Simulation summary

r2SCAN predicts that V<sub>3</sub>Mn<sub>2</sub>Ru (#123) has a field gradient Vzz (Mn) of -0.20 ×10²¹ V/m², a field gradient's asymmetry (Mn) of 0.00, a quadrupole coupling size (Mn) of 1.62 MHz, a highest NQR line (Mn) of 0.487 MHz, a field gradient Vzz (Ru) of 2.33 ×10²¹ V/m² and a field gradient's asymmetry (Ru) of 0.00.
r²SCAN shifted to the HSE06 gap predicts that LuWO<sub>4</sub>Cl (#12) has a refractive index at long wavelengths of 1.92, an electronic permittivity of 3.69, a refractive index at 589 nm of 1.96, a birefringence at long wavelengths of 0.088, a birefringence at 589 nm of 0.095 and a Abbe number of 36.
r²SCAN+rVV10 predicts that Li<sub>3</sub>Ba<sub>6</sub>I<sub>14</sub> (#143) has a states at the Fermi level per eV per atom of its element (Ba 5d) of 0.68 and a states at the Fermi level per eV per atom of its element (I 5p) of 0.016.
r2SCAN predicts that WCo2Rh (Amm2) has an electrons per atom (filled shells, W 5d) of 5.0, a band centre from the Fermi level (filled shells, W 5d) of -3.38 eV, an electrons per atom (filled shells, Co 3d) of 7.8, a band centre from the Fermi level (filled shells, Co 3d) of -2.34 eV, an electrons per atom (filled shells, Rh 4d) of 8.2 and a band centre from the Fermi level (filled shells, Rh 4d) of -3.63 eV.